Within DFT (LDA), In incorporated on the Al sublattice (InAl) in orthorhombic AgAlO2 (1 in every 8 substituted) (remark: doubtful: it includes the strain energy of another functional's geometry) is found to have a substitution energy of 4.8 eV.

RhAsSe [P213] was studied in DFT (PBEsol), where its VRH shear modulus G equals 89.56 GPa, its E_VRH equals 224.6 GPa, its C11 equals 311.7 GPa, its C12 equals 72.18 GPa, its C44 equals 73.64 GPa and its Poisson's ratio from the Hill-averaged bulk and shear moduli equals 0.254.

Within optPBE-vdW, Ir incorporated on the Nb sublattice (IrNb) in wolframite-type ScNbO4 (1 in every 4 substituted) is found to have a net magnetic moment of the simulation cell (spin only) of 2 Bohr magnetons and a largest single-site spin moment (m_max) of 1.072 Bohr magnetons.

Within PET-OMat-S (machine-learned potential), the (100) surface of LuMn2Ge2 [I4/mmm] (5.8 Å film) is found to have a surface energy σ of 1.6 J m-2.

A neutral Ba vacancy (VBa) in Ba2Pt6SnGe [C2/m] (30 atoms per supercell, pure elements as reference) was studied in optB88-vdW (remark: doubtful: it includes the strain energy of another functional's geometry), where its defect formation enthalpy ΔH_f equals 4.5 eV.

AgTlO2 [R-3m] was studied in MS-PBEl, where its D(E) averaged from about 0.2 eV below to about 0.2 eV above E_F equals 0.243 states/eV per atom and its mean Fermi velocity ⟨v_F⟩ equals 2.323 10⁵ m/s.

The (101) facet of Sr3Au2Sn [P4/mmm] (14.4 Å thick film) was studied in r2SCAN+SOC, where its theoretical band gap equals 0.0 eV.

Within hybrid DFT (HSE06), the (001) facet of YAgSe2 [P212121] (13.6 Å thick film) is found to have a theoretical band gap of 2.2 eV.

A neutral Ti-on-Nb antisite in Hf2NbTi2C5 [R-3m] (40-atom cell, from the pure elements) was studied in MACE-MPA-0 (machine-learned potential), where its defect formation enthalpy ΔH_f equals -0.5 eV.

ScSnSbTe4 [Cm] was studied in hybrid DFT (HSE06), where its theoretical band gap equals 0.6 eV.

Within CHGNet 0.3.0 (machine-learned potential), wurtzite CdO is found to have a C44 of 18.73 GPa, a Poisson's ratio from the Hill-averaged bulk and shear moduli of 0.422, a polycrystalline longitudinal elastic wave velocity v_l of 4.264 km/s, a transverse wave speed c_T in a polycrystalline solid of 1.562 km/s and an elastic Debye temperature θ_D of 205.0 K. As measured, CdO (NaCl structure, Fm-3m) has a Debye temperature of 255 K (diffraction, divalent-ion scattering factors, X-ray Debye-Waller factors).

A neutral Au vacancy (VAu) in Pd2Au3AgIn3 [P-62m] (simulation box of 27 atoms) was studied in DFT (r2SCAN), where its mean radial displacement of the defect's first coordination shell (positive outward) equals -0.073 angstrom and its maximum host-atom displacement equals 0.234 angstrom.